First-principles data

gas-phase reaction C6H5NH2 + Si(NH2)4 → NH3 + Si(NH2)3(NHC6H5), second reactant: a molecular model of an amino group; surface modeled: silicon nitride by r²SCAN-D4//ωB97X-D3(BJ) (remark: not checked against measurements) -> singlet TS enthalpy relative to isolated reactants (T = 298 K) 100.1 kJ/mol
zinc-blende InP in F4̄3m, substitutional copper on the indium site (Cu(In)), most favourable atomic arrangement for each defect charge by r2SCAN -> P_min (q = -1, EF at VBM), lowest principal value of the elastic dipole tensor Pij (P > 0 for expansion) -10.5 eV, intermediate principal value of the elastic dipole tensor (positive = expansive) for charge state -1, Fermi level at the VBM -6.6 eV, largest principal value of the elastic dipole tensor in charge state -1 with the Fermi level at the VBM (positive for lattice expansion) -6.6 eV
superlattice built from repeated rutile TiO₂/HfO₂ (110) bilayers, (m, n) = (2, 2) cation layers, stress σ = 0, space group P1̄ by r²SCAN+rVV10 (remark: not checked against measurements) -> effective coordination number of Hf 6, maximum displacement of hafnium atoms from their ideal sites 0.09 angstrom, maximum displacement of oxygen atoms from their ideal sites 0.16 angstrom
Al in Fm3̄m, Cd_Al at the ISF on the (111) plane, relative to the bulk site by PBEsol on rescaled r²SCAN geometries (VASP) (remark: not checked against measurements) -> site energy at 1.2 Å from the fault center (hexagonal stacking) -0.020 eV, segregation energy in a cubic-stacked layer 3.5 Å from the fault centre 0.018 eV
Si at the (11-22)[1-100] symmetric tilt grain boundary in hcp Ru, substituting for Ru 1.2 Å from the boundary plane, one solute atom per 0.95 nm² by r2SCAN (remark: this method missed its lab check) -> E_seg relative to a substitutional site in bulk Ru (negative if bound) -0.33 eV
Cl-loss channel forming GeCl(NH₂)⁻ in DEA to gaseous GeCl₂(NH₂) by PBE0-D3(BJ)//ωB97X-D3(BJ) (remark: not checked against measurements) -> thermodynamic threshold energy at 0 K 1.48 eV
(Ca, Ta)-codoped w-GaN with Ca on 25% and Ta on 12.5% of cation sites, σ = 0, single SQS configuration, Ga₃₀Ca₁₂Ta₆N₄₈ by HSE06 (remark: not checked against measurements; functionals disagree widely) -> k_t² 0.0 %
reaction 1/2 [NiCl2]2(g) + 5/4 Si2H6(g) → NiSi2(s) + 1/2 SiCl4(g) + 15/4 H2(g) by ωB97M(2) with measured sublimation enthalpies and rev-vdW-DF2's formation energy of the solid (remark: the same calculation in ωB97M-V missed its lab check) -> ΔHr at 298 K -3.61 eV
W in Im-3m, Pt on W's site at the top of the slip by 1/2[11-1] on (112) by PBEsol on r²SCAN geometries (remark: not checked against measurements) -> segregation energy at the site closest to the fault plane (negative = bound) -1.455 eV
dimerized (100) face of Si₀.₅Ge₀.₅ (2×1 reconstruction, every dimer atom singly H-terminated), reaction Ge-H* + SiH3Me → Ge-SiH2Me* + H2 (SiH3Me = methylsilane), surface cell area 1.22 nm² by ωB97M-V//r²SCAN+rVV10 with a CCSD(T) cluster correction (remark: not checked against measurements; one random arrangement of the alloy) -> ΔE_rxn (separated reactants → adsorbed products) -0.38 eV, reaction energy from the separated reactants to the separated products -0.34 eV, desorption energy of the gaseous by-product 0.04 eV
F-loss channel forming AsOF⁻ in DEA to gaseous AsOF₂ by ωB97M-V//ωB97X-D3(BJ) (remark: not checked against measurements) -> thermodynamic threshold energy at 0 K 1.14 eV
amorphous In-Ga-Zn oxide (In:Ga:Zn = 3:1:1), O atom (bonded to 2 In, 1 Ga and 1 Zn; 3.06 Å from the defect) at an O vacancy (charge 0; the missing O was bonded to 2 In and 2 Zn; nearest metals In at 1.7 Å, Zn at 2.1 Å, In at 2.2 Å, Zn at 2.6 Å and Ga at 3.2 Å) by HSE06 on r²SCAN geometries (remark: such values missed their lab check; a learned potential made the glass) -> nuclear quadrupole coupling constant C_Q of ¹⁷O 1.82 MHz
Ag_Ir defect 4.4 Å beneath the Al/Ir-terminated (110) surface of IrAl by r²SCAN+rVV10 on rescaled rev-vdW-DF2 geometries (remark: the same calculation in rev-vdW-DF2 missed its lab check on pure metals) -> E_f(Ag_Ir) with respect to solid Ag and Ir 2.49 eV
gas-phase dissociation Sn(NMe2)3 → Sn(NMe2)2 + NMe2 by B2GP-PLYP-D3(BJ)//ωB97X-D3(BJ) (remark: not checked against measurements) -> BDE at 0 K 0.78 eV
bare NiAl(110), O atom (bonded to C; one of 4 alike) of intact adsorbed Cr(CO)6, coverage 1.08 per nm² by RPBE ΔSCF on r²SCAN+rVV10 geometries (remark: its lab check passed, but had no case like this; at best metastable, as a reacted form is lower; a charge-transfer final state, so the main line may lie higher) -> binding energy Eb of the oxygen 1s level with respect to the Fermi energy after calibration to one experimental line 533.00 eV
hexagonal GeO₂, vacant oxygen site (Va(O)), most favourable atomic arrangement for each defect charge by r2SCAN (remark: not checked against measurements) -> P_min (q = +2, EF at VBM), lowest principal value of the elastic dipole tensor Pij (P > 0 for expansion) -10.7 eV, intermediate principal value of the elastic dipole tensor (positive = expansive) for charge state +2, Fermi level at the VBM 0.3 eV, largest principal value of the elastic dipole tensor in charge state +2 with the Fermi level at the VBM (positive for lattice expansion) 3.6 eV